DFT-HSE06 run on Cu2InGaO4 (Pmma), +4.5% uniaxial strain along [001] finished: calculated lowest direct bandgap = 1.807 eV
DFT-PBEsol run on Cs6OBr4 (R-3c), on the lattice of Rb6OBr4 finished: calculated lowest direct bandgap = 2.256 eV
DFT-PBE run on ScNbO4 (Cmmm), +3% uniaxial strain along [010] finished: energy difference ΔE with respect to the unstrained lattice = 7.403 meV/atom, axial stress under uniaxial loading (tensile positive) = 6.388 GPa
DFT (LDA) run on rhombohedral LAO (R-3c), +2.4% strain along the [1-100] axis, no transverse cell relaxation finished: mean distance to the closest neighbouring atom = 2.014 angstrom, shortest La–neighbor distance in the first coordination shell = 2.482 angstrom, longest La bond length in the first coordination shell = 2.925 angstrom